formula; space group; functional; result
Pt7Sr2; R-3m; r2SCAN; "absorption of a small sphere in water (400 to 700 nm) 17 μm²/μm³; absorption of a small sphere in water (700 to 1350 nm) 4.2 μm²/μm³"
Sn3Pb2CaTe6; C2/m; r2SCAN+rVV10; "nearest neighbours (Sn–Te) 3.15 Å; nearest neighbours (Ca–Te) 3.19 Å; nearest neighbours (Pb–Te) 3.23 Å"